Mo in Im-3m, cleavage through a sheet of Ga on Mo sites in the (100) plane, 2.52 Ga per nm² or 1 per 4 primitive cells of the plane, neutral cell, cut between atomic planes 1.58 Å apart; r2SCAN (remark: not checked against measurements; r2SCAN probably overstates the clean faces' magnetism); ideal work of separation to form two relaxed surfaces: 6.07 J/m2
Cu (copper) in Fm-3m, cleavage fracture on a (111) plane decorated with Mn_Cu substitutional defects, 9.04 Mn per nm² or 1 per 2 primitive cells of the plane, neutral cell, cut between atomic planes 2.06 Å apart; RPBE on rescaled r²SCAN geometries (remark: not checked against measurements); ideal work of separation to form two relaxed surfaces: 2.37 J/m2